One HCl molecule in a-TiSi2O6 was studied in r²SCAN+rVV10 (remark: not checked against measurements; a learned potential made the glass; for the intact gas, which may also react with the glass; in some cells counted from a lower form of the glass), where its solution energy at the lowest site (from the free gas, negative if bound, median over 5 cells) equals -0.46 eV and its solution energy at the lowest site with zero-point energy (from the free gas, negative if bound, median over 5 cells) equals -0.41 eV.

Within r²SCAN+rVV10, one Kr atom in a-SnO2 (remark: not checked against measurements; a learned potential made the glass) is found to have a solution energy at the lowest site (from the free gas, negative if bound, median over 5 cells) of 2.33 eV and a solution energy at the lowest site with zero-point energy (from the free gas, negative if bound, median over 5 cells) of 2.35 eV.

One Ar atom in a-Y2O3 was studied in r²SCAN on r²SCAN+rVV10 geometries (remark: not checked against measurements; a learned potential made the glass), where its solution energy at the lowest site (from the free gas, negative if bound, median over 5 cells) equals 1.37 eV.

One Ne atom in a-HfAl2O5 was studied in PBE0-D3(BJ) on r²SCAN+rVV10 geometries (remark: not checked against measurements; a learned potential made the glass), where its solution energy at the lowest site (from the free gas, negative if bound, median over 5 cells) equals 0.65 eV.

Within PBE0-D3(BJ) on r²SCAN+rVV10 geometries, one Kr atom in a-Y2Si2O7 (remark: not checked against measurements; a learned potential made the glass) is found to have a solution energy at the lowest site (from the free gas, negative if bound, median over 5 cells) of 0.85 eV.

One Ar atom in a-MgAl2O4 was studied in r²SCAN+rVV10 (remark: not checked against measurements; a learned potential made the glass), where its solution energy at the lowest site (from the free gas, negative if bound, median over 5 cells) equals 1.39 eV and its solution energy at the lowest site with zero-point energy (from the free gas, negative if bound, median over 5 cells) equals 1.42 eV.

One Ar atom in amorphous Ta3N5 was studied in PBE0-D3(BJ) on r²SCAN+rVV10 geometries (remark: not checked against measurements; a learned potential made the glass; in some cells counted from a lower form of the glass), where its solution energy at the lowest site (from the free gas, negative if bound, median over 5 cells) equals 1.30 eV.